Simulation summary

formula & system & theory & remark & ΔM_spin of the FM slab upon adsorption [μB per molecule] \\
\hline
bare Co(0001) substrate & ordered monolayer of the thiol C11H24S (R-SH → RS* + ½ H2, R = undecyl), 4.76 molecules/nm², 1 per cell & r²SCAN+rVV10 on rev-vdW-DF2 geometries & not checked against measurements; uncertain by about 0.2 μB & 0.0 \\